First-principles data

unsupported (011) nanosheet comprising 5 cationic layers of orthorhombic Pca21-ZrO2, c as the polar axis, unpassivated by r2SCAN+rVV10 (remark: the same calculation in HSE06 missed its lab check; it may have no barrier to the lower form; only metastable; the k-mesh can miss a band edge) → ionization energy from the bulk VBM at the positive polar surface 5.54 eV, ionization energy from the bulk VBM at the negative polar surface 6.85 eV
unsupported (101) nanosheet comprising 8 cationic layers of orthorhombic Pca21-HfO2, P along c, 1 Cl⁻ added to the P+ surface and 1 H⁺ to the P− surface per 36 Å² by one-shot HSE06 on r2SCAN+rVV10 orbitals and geometries (remark: not checked against measurements; sensitive to the arrangement of H; the k-mesh can miss a band edge) → ionisation energy of the positively polarised face 8.08 eV, ionisation energy I of the surface with negative bound charge 6.70 eV, EA (positive polar face) 2.76 eV, electron affinity of the negative polar surface 1.38 eV, calculated E_gap (counting any surface states) 5.32 eV